DFT results

[MACE-MPA-0+D3(BJ) (machine-learned potential)] InAlO3 (11-20) surface in R3c, 7.8 Å film: surface formation energy = 1.59 J/m^2
[LDA] Mn2SnMoO7 in Cm: unit-cell edge length a = 6.686 Å, lattice constant b = 8.551 Å, c = 5.298 Å
[PBEsol] Ga2AlNP2 (11-20) surface in P3m1, 5.5 Å film: theoretical lowest direct band-gap energy E_dir = 0.629 eV
[revTPSS] InN (110) surface in F-43m, 7.1 Å film: ionization potential = 5.23 eV
[HSEsol] ZnAlGaP2I2, two-dimensional (2D) nanosheet (remark: doubtful: the step to a band edge, which was taken from another method's bands, may not hold here): ionization potential = 6.06 eV
[PBE] GaB5Sb6 in Cm: formation energy from the elements = 0.38 eV/atom
[PBEsol] ZrCo2 in Fd-3m, neutral cobalt antisite on the zirconium site (Co_Zr), 24-atom cell: average outward movement of the atoms coordinating the defect site = -0.061 Å, maximum change in position of a host atom = 0.224 Å
[PBEsol] Hf2Ti2CN3 in R3m, neutral missing titanium atom (v_Ti) (next to 3 C and 3 N), 32-atom cell: average outward movement of the atoms coordinating the defect site = 0.080 Å, maximum change in position of a host atom = 0.105 Å